{"formula": "ordered In0.75Al0.25", "sg": "R-3m", "xc": "r²SCAN", "ε1 at 633 nm": -47, "imaginary part of the dielectric function at 633 nm": 14}
{"formula": "Rh2Ga3", "sg": "I4/mmm", "xc": "r²SCAN", "ε2^inter(3 eV)": 16, "ε2^inter(5 eV)": 14}
{"formula": "Al6CaPt4", "sg": "P-6m2", "xc": "r²SCAN", "DOS at EF [per eV per atom]": 0.41}
{"formula": "Au2GaMg3Y3", "sg": "P-62m", "xc": "r²SCAN", "cell volume per atom [Å³ per atom]": 23}
{"formula": "Ba3O16P4Sc2", "sg": "P21/c", "xc": "r²SCAN", "mean Ba Bader volume [Å^3]": 25.2, "mean Sc Bader volume [Å^3]": 8.4, "mean P Bader volume [Å^3]": 2.8, "mean O Bader volume [Å^3]": 15.7}
{"formula": "CaIn5PdPt", "sg": "Imm2", "xc": "r²SCAN", "number of 5p electrons per indium atom in filled states": 2.1, "indium 5p band centre (filled states only, Fermi level at zero) [eV]": -3.40}
{"formula": "GeTe3TlV", "sg": "P21/m", "xc": "r2SCAN+rVV10", "magnetisation μ0M [T]": 0.13, "Fermi-level spin polarization [%]": 77}
{"formula": "ordered Hf1.5Ti0.5CSe", "sg": "P3m1", "xc": "r²SCAN", "number of 5d electrons per hafnium atom in filled states": 3.0, "number of 3d electrons per titanium atom in filled states": 2.8, "titanium 3d band centre (filled states only, Fermi level at zero) [eV]": -2.81, "number of 2p electrons per carbon atom in filled states": 3.4, "carbon 2p band centre (filled states only, Fermi level at zero) [eV]": -3.86, "number of 4p electrons per selenium atom in filled states": 4.5}